Ge1 Mg1 Rb2 Te4 (I-42m, no. 121), -0.8% isotropic strain within the (100) plane / DFT (PBEsol) / volume per atom 33.6 Å3/atom
BaAg2Te2 (I4/mmm) / DFT (PBEsol) / volume per atom 27.8 Å3/atom
dititanium carbide (Ti2C) (P-3m1, no. 164) / MACE-MPA-0 (machine-learned potential) / volume per atom 13.3 Å3/atom
PdGe2 (Pnnm) / r2SCAN meta-GGA / volume per atom 17.6 Å3/atom